Computed values

CdSb2 (space group P-3m1), (0001) surface, 11.0 Å film by HSE06 -> calculated energy gap 0.00 eV
Y2NiGe (space group P21/m), (010) surface, 6.1 Å film by PBEsol -> vacuum work function 3.39 eV
CaRbSb, film, in (100) orientation,, t ≈ 11 Å, outermost Ca atoms replaced with Ba by HSE06 -> calculated minimum vertical band gap 1.412 eV
rock-salt chromium mononitride (space group No. 225) by LDA (remark: not the ground state) -> magnetization M 1.08 μB/atom
AgCl6KRu (space group No. 149), neutral interstitial He atom, supercell size: 27 atoms by r2SCAN+rVV10 -> M_tot per cell 6 μ_B, largest single-site spin moment (m_max) 1.272 μ_B
In6MgZr (space group No. 123), Ag incorporated on the Mg sublattice, 1 of 4 replaced by r2SCAN -> near-Fermi-level density of states (DOS, window half-width ≈ 0.4 eV) 0.439 states/eV per atom
CaMoO5Si (space group No. 15) by Hartree-Fock -> largest single-site spin moment (m_max) 1.345 μ_B
Pt5W (010) surface (space group No. 65), 17.6 Å slab by optB88-vdW -> vacuum work function 4.99 eV
Au2Ga2Sn (space group No. 194) by OFR2 -> average volume per atom 20.0 Å^3/atom
BaTiO3 (space group C2221) by mBEEF -> calculated max. energy gap near EF 2.540 eV, calculated HOMO-LUMO energy gap ΔEHL 2.540 eV; vs measured: BaTiO3 (tetragonal, P4mm): band gap = 3.2 eV
TaPt (space group P4/mmm), (110) surface, 5.9 Å film by BEEF-vdW -> vacuum work function 4.66 eV
Mg6S4TeSe (space group P1) by HSE06 -> electron effective mass 0.24 m_0
Cu4GeMg2Se8Si (space group No. 38) by r2SCAN -> electron effective mass 0.15 m_0
GeN2Sr2 (space group No. 64) by GAM -> calculated energy gap 0.00 eV
As2Na2Th (space group No. 164) by PBEsol -> formation enthalpy -0.81 eV per atom
Cu3Ga4GeSr2 (space group No. 115), Al incorporated on the Ge sublattice, 1 of 4 replaced by r2SCAN+rVV10 -> near-Fermi-level density of states (DOS, window half-width ≈ 0.4 eV) 0.372 states/eV per atom
CdZn7S6Se2 (space group P1), P substituting for Se (next to 4 Zn), 1 in 4 by r2SCAN -> ΔE_sub 2.16 eV
AlIn5P5Sb (space group No. 156), S incorporated on the P sublattice (site 2 of 5), 1 of 15 replaced by PBEsol (remark: doubtful) -> ΔE_sub 0.14 eV
AuCu2Sn3 (11-20) surface (space group No. 148), 10.9 Å slab by r2SCAN+SOC (remark: doubtful: it includes the strain energy of another functional's geometry) -> surface formation energy 0.78 J/m²
AlAu2Ti5 (space group No. 139) by PBEsol -> average volume per atom 16.2 Å^3/atom
Ag2Co2Nb3Ru5 (space group No. 6), neutral interstitial C atom, supercell size: 24 atoms by HSE06 -> near-Fermi-level density of states (DOS, window half-width ≈ 0.4 eV) 0.433 states/eV per atom, spin polarisation in the vicinity of the Fermi level -3.17 %, M_tot per cell 4.849 μ_B, largest single-site spin moment (m_max) 1.907 μ_B
Co4Pt5Zn (110) surface (space group No. 123), 5.7 Å slab by r2SCAN+rVV10 -> vacuum work function 5.11 eV
AuInTe2 (space group No. 49), freestanding sheet, layer count 2 by r2SCAN+rVV10 -> valence band maximum below the vacuum level 5.55 eV
FeCo2Ni2 (space group I4mm) by r2SCAN -> near-Fermi-level density of states (DOS, window half-width ≈ 0.4 eV) 0.848 states/eV per atom, spin polarisation in the vicinity of the Fermi level -66.30 %, largest single-site spin moment (m_max) 2.916 μ_B